Calculated properties

HSE06, as a correction to r²SCAN run on triclinic Sr₂ZrSnSi₂O₁₀ [P1̄, no. 2], (110) face, against: GaN finished: E_vac − E_VBM (HSE06) = 7.59 eV, EA (HSE06) = 1.80 eV
r²SCAN+rVV10 run on monoclinic indium gallium iodide (InGaI₃) [P2₁/c, no. 14], (100) face finished: surface energy σ = 0.18 J/m2
DFT-r2SCAN run on TaWFeCoGeSi [P1], (110) surface, no spin (remark: may be polar) finished: surface energy σ = 2.97 J/m2
DFT-r2SCAN run on orthorhombic niobium gold boride (Nb₂AuB₃) [Cmcm, no. 63] finished: magnetic moment per atom = 0.00 μB per atom
DFT-HSE06 run on triclinic V₁₄Mo₁₄O₇₆Te [P1, no. 1] finished: theoretical lowest direct bandgap = 1.51 eV, theoretical band gap including spin-orbit coupling = 1.49 eV
HSE06 with spin-orbit coupling where it matters, averaged at 300 K, over all directions run on monoclinic beryllium zirconium nitride (Be₄ZrN₄) [C2/c, no. 15] finished: HSE06 mean hole effective mass m_h* = 0.84 m₀
DFT-r2SCAN run on trigonal Hf₃O₅(TeO₃) [P3̄, no. 147] finished: formation energy per atom = -3.09 eV/atom
DFT-r2SCAN run on cubic intermetallic YBe₂ [Fd3̄m, no. 227] finished: volume per atom = 15.2 Å3/atom